Calculated properties

CdIn2GeN4 (space group Pc); r2SCAN; enthalpy of formation -0.09 eV/atom
Cs2NaAsO3 (space group P213); r²SCAN+rVV10; mass density 4.04 g/cm³; formation energy with respect to competing phases 50 meV per atom; cohesive energy (E_coh) 3.74 eV/atom
Cs2HfW2TeO12 (space group C2/m); HSE06; calculated lowest direct bandgap 4.11 eV; mass density 6.73 g/cm³; formation energy with respect to competing phases 10 meV per atom
ordered Rb0.5K0.5AlTaO3F3 (space group Cm); r2SCAN; enthalpy of formation -3.36 eV/atom
Al3TiO6 (space group P1), neutral Ti vacancy; r²SCAN+U; total magnetic moment change ΔM upon vacancy formation 0.00 Bohr magnetons
CsMn2NbWSi8O24 (space group P2); r2SCAN (remark: the magnetic order is undecided); magnetic moment per atom 0.00 μB/atom
Ti2RuCu (311) (space group P4/mmm); r2SCAN; work function 3.75 eV
TiNbCN (space group P4/mmm); r2SCAN; V/N 10.4 Å3/atom
Bi11CuTa3ReO28 (space group P1); HSE06; magnetic moment per atom 0.00 μB/atom
FeRh3Al4 (space group P4/mmm); r2SCAN; modulus of rigidity 111 GPa; E-modulus 279 GPa
In4SnSe2S6 (space group Cm), interstitial Ag; r²SCAN+rVV10; relaxation volume Ω_rel of an interstitial silver atom 22.3 Å³; change in total magnetic moment of the cell on adding one Ag atom 0.00 Bohr magnetons
Y3Mn4Fe4ScO16 (space group P1); r2SCAN; magnetic moment per atom 0.00 μB/atom
beta-GaS; r²SCAN+rVV10; modulus of rigidity 22 GPa; E-modulus 55 GPa
AuInSe2 (space group I-42m); HSEsol; V/N 28.0 Å3/atom
PdPtIn2 (space group Fm-3m); r²SCAN+rVV10; V/N 17.3 Å3/atom
AlC8 (space group P6/mmm); r2SCAN; mass density 1.71 g/cm³; formation energy with respect to competing phases 364 meV per atom; cohesive energy (E_coh) 6.85 eV/atom; DOS(E_F) 0.24 per eV per atom